Computed values

Rb2SnClBr5 (I4mm) was studied in vdW-DF (remark: doubtful), where its hole eff. mass (directional harmonic avg.) equals 1.347 mₑ. the Ni-Au compound NiAu₆ (R-3m) was studied in EAM (force field), where its atomic volume equals 16.4 Å³/atom. Within r²SCAN, ScVSb (I4/mmm) is found to have an atomic volume of 19.5 Å³/atom. Within HSE, MgVSbO₆ (Cm) is found to have a calculated band gap of 3.53 eV. Within r²SCAN, CsRbNbCl₄Br₂ (I-4m2) (uniaxial strain ∥ [001]: +1.5%) is found to have a mean density of states in a window of roughly ±0.2 eV centred on EF of 1.210 states/eV per atom, a strain energy per atom of 0.192 meV/atom and a uniaxial normal stress (compression negative) of 0.197 GPa. the Y-Cu-In compound Y₂Cu₂In (P4/mbm) (uniaxial strain ∥ [110]: +1.6%) was studied in HSE, where its calculated band gap equals 0.00 eV. Within SevenNet-0 (machine-learned potential), BaAg₂GeSSe₃ (Cm) (uniaxial strain ∥ [100]: -0.75%) is found to have an atomic volume of 27.1 Å³/atom. Within r²SCAN, the Ir-Mn compound IrMn (P4/mmm) (+1.2% shear, axes [110] and [001]) is found to have a calculated band gap of 0.00 eV.